Computed values

formula & space group & case & method & remark & result \\
\hline
Sr$_2$La$_2$CoFeO$_8$ & Cmmm & - & DFT (r2SCAN) & - & magnetic moment per atom 0.00 μB/atom \\
Ca3Ni2Ga9 & Immm & (123) surface, no spin & DFT (r2SCAN) & - & specific surface energy 0.98 J/m² \\
AgCd2InSe4 & I-42m & - & hybrid DFT (HSE06) & - & theoretical smallest direct gap 1.18 eV; density 5.54 g/cm³; energy above the convex hull of competing phases 1 meV/atom \\
KPt$_3$Si & P6/mmm & - & DFT (r2SCAN) & - & magnetic moment per atom 0.00 μB/atom \\
GeSiTe3 & R-3 & - & r²SCAN+rVV10 & - & theoretical energy band gap 0.00 eV \\
BiCuTe$_2$ & P3m1 & - & r²SCAN+rVV10 & - & theoretical energy band gap 0.73 eV \\
PbSi$_{15}$F$_{64}$ (100) & P-43m & - & r²SCAN+rVV10 & - & specific surface energy 0.12 J/m² \\
ordered Sn$_{0.75}$Ge$_{0.25}$Te & R3m & - & r²SCAN+rVV10 & - & bulk modulus K 37 GPa \\
Tb32AgPo31 & Pm-3m & - & r²SCAN+rVV10 & 4f moments left out & magnetic moment per atom 0.00 μB/atom \\
TiTaSi (010) & Fddd & - & DFT (r2SCAN) & - & specific surface energy 2.54 J/m² \\
Ti2NbO6 & P-31m & - & DFT (r2SCAN) & - & largest atom-resolved magnetic moment 0.25 μB; saturation magnetization 0.12 T; abs((N_↑ − N_↓)/(N_↑ + N_↓)) at E$_F$ 91 %; energy change from FM to the most stable non-FM ordering 10 meV per magnetic atom \\
Lu$_2$ZrO$_5$ & Cmcm & - & hybrid DFT (HSE06) & - & theoretical smallest direct gap 5.93 eV; theoretical band gap with SOC 5.76 eV \\
ScPd$_2$In$_4$ & P4/mmm & - & DFT (r2SCAN) & - & bulk modulus K 94 GPa \\
Ni$_2$GaSbO$_6$ & R3 & - & DFT (r2SCAN) & - & average volume per atom 10.2 A^3/atom \\
FeIn31O32 & I4mm & - & DFT (r2SCAN) & the magnetic order is undecided & magnetic moment per atom 0.08 μB/atom \\
TiCrC2 & P63/mmc & - & DFT-PBEsol & - & average volume per atom 8.9 A^3/atom \\
Nd2Sn2O7 & Fd-3m & ion: Cu, by: interstitial, directions: 1 & r²SCAN (on a learned potential's structures, which DFT didn't relax again where its forces were small, with any size correction from that potential's own relaxations) & - & copper interstitial migration energy along the most favorable pathway 1.61 eV \\
Y$_{12}$Cu$_5$Sb & Immm & - & DFT-PBEsol & - & average energy of a set of vacancies 1.36 eV \\
Rh$_2$B (0001) & R3m & - & DFT (r2SCAN) & - & specific surface energy 1.83 J/m² \\
La$_4$Ni$_3$RuSi$_4$ & P-4m2 & - & DFT (r2SCAN) & the magnetic order is undecided & magnetic moment per atom 0.04 μB/atom \\
Na2Te2O5 & C2/c & - & the study of doping limits (r²SCAN, against HSE06's band edges) & - & CBM energy minus n-type Fermi-level pinning energy 1.38 eV; p-type doping limit relative to the valence band maximum 0.85 eV \\
B11 TiCu (001) & - & - & DFT (r2SCAN) & - & E$_{ad}$ (intact H$_2$O, r2SCAN) -0.43 eV \\
W$_2$N$_3$ & Cm & - & r²SCAN+rVV10 & - & density 12.61 g/cm³; energy above the convex hull of competing phases -105 meV/atom; cohesive energy of the solid 6.86 eV per atom; DOS(E$_F$) 0.02 per eV per atom \\
Zn2InPN4 & Pc & - & r²SCAN+rVV10 & - & density 6.01 g/cm³; cohesive energy of the solid 4.09 eV per atom \\